DFT results

crystal; symmetry; case; theory; remark; result
amorphous SiO2 with 4.1 OH groups/nm²; -; "F atom (in CF2; bonded to C; one of 2 alike) of reacted CF2 (inserted into a surface Si-O bond), θ = 0.69 nm⁻²"; HSE06 ΔSCF on r²SCAN+rVV10 geometries; "not checked against measurements; one small patch, and a learned potential made the glass; the surface is metastable, as it has a lower form; other products may be lower"; F 1s core-electron binding energy shift (ΔCEBE) relative to F bound to C in an isolated CF2 molecule -3.14 eV
diamond cubic elemental silicon; -; B–vacancy pair (B_Si–V_Si), charge -1, spin 1, about C3v symmetry, nucleus: Si with 4 Si at 2.36 to 2.37 Å, 3.97 Å from the atom with the most spin, mean of 3 alike; DFT-HSE06; -; "integrated spin magnetization in the atom's Voronoi volume 0.025 electrons; atomic s spin population ρs (PAW sphere) 0.002 electrons; l = 1 component of the spin population in the atom's PAW sphere 0.009 electrons; d-orbital spin population in the atom's PAW sphere 0.001 electrons"
solid Ga(MeCN)Cl3; -; molecular crystal, space group P21/c; r²SCAN+rVV10//rev-vdW-DF2; "the same calculation in rev-vdW-DF2 missed its lab check on differences between like compounds; melting and decomposition are ignored"; "log10(p_vap/Pa) at 25 °C -4.9; log10(p_vap/Pa) at 125 °C 0.1; log10(p_vap/Pa) at 175 °C 1.7; log10(p_vap/Pa) at 225 °C 3.0; solid–vapour equilibrium temperature at 1 Torr 462 K"
argutite (germanium(IV) oxide); -; substitutional Cu impurity at the Ge site (Cu_Ge), lowest-energy structure taken separately for each charge; DFT-r2SCAN; not checked against measurements; "relaxation volume of the defect with charge -1, electron chemical potential at the VBM 2.4 Å^3; relaxation volume at charge -1, Fermi level at the bottom of the conduction band -5.8 Å^3"
In-Ga-Zn oxide (amorphous, 1:4:1 metal atomic ratio); -; "O atom (neighbours Ga at 1.82 Å (which has 4 O), Ga at 1.89 Å (4 O), Zn at 2.01 Å (5 O); 3.13 Å from the defect) at an O vacancy holding one H (charge +1; as H on metal; the missing O was bonded to 3 Ga; nearest metals Ga at 1.8 Å, Ga at 2.3 Å, Ga at 2.8 Å, Ga at 3.0 Å and Ga at 3.1 Å)"; DFT-r2SCAN; "not checked against measurements; a learned potential made the glass; without the cell's charged background, about 0.2 eV higher per unit of positive charge; with the core hole its sign may differ"; "O 1s XPS binding energy shift (initial-state approximation) referenced to the mean of all O sites in the defect-free film -0.24 eV; ΔEB(O 1s, initial state) with respect to the same site in the defect-free cell -0.21 eV"
c-[C(CHCH)CHCHCHCH]* + O* → c-[C(CHC)CHCHCHCH]* + OH* on Co(0001); -; -; harmonic transition-state theory on RPBE//rev-vdW-DF2; close to its periodic image, so may depend on the cell's size; "log10 of the site-normalized forward rate constant in s⁻¹ at unit coverages, 200 °C -0.3; log10 of the site-normalized forward rate constant in s⁻¹ at unit coverages, 300 °C 2.1; log10 of the site-normalized forward rate constant in s⁻¹ at unit coverages, 400 °C 3.7; log10 of the reverse rate constant in s⁻¹ at 300 °C, per site at unit coverages 4.2"
clean GaAs(111)A-(2×2) surface; -; neutral In atom on Ga's site, lateral cell area of 1.66 nm²; ωB97M-V//r²SCAN+rVV10; r2SCAN+rVV10 missed its lab check; "segregation energy from the fifth atomic layer to the top atomic layer (negative if favourable) -0.08 eV; segregation energy from the fifth to the third atomic layer (negative if favorable) -0.10 eV"
Li3Pd; Fm-3m; -; r²SCAN + Boltzmann transport with electron-phonon scattering; this method missed its lab check; "phonon contribution to the electrical resistivity at 295 K 10.6 uOhm cm; electron mean free path λ at 295 K, from the ρλ product and the phonon-limited resistivity 12.3 nm"